| compound | space group | method | result |
|---|---|---|---|
| MgNb2Rh3Bi3 | Cc, no. 9 | r2SCAN | m*_DOS (electrons) 0.79 mₑ; NC (300 K) 1.8e+19 cm⁻³; energy distance from the lowest conduction band to the next 0.25 eV; hole effective mass mh* 2.4 mₑ; DOS effective mass m*_DOS (holes) 6.1 mₑ; effective density of states in the valence band at 300 K 3.8e+20 cm⁻³ |
| C2H8NO6P | P2_1/c, no. 14 | r²SCAN+rVV10 | Bader volume averaged over C sites 6.8 Å^3; Bader volume averaged over H sites 2.6 Å^3; Bader volume averaged over P sites 2.9 Å^3; Bader volume averaged over O sites 16.8 Å^3; Bader volume averaged over N sites 12.6 Å^3 |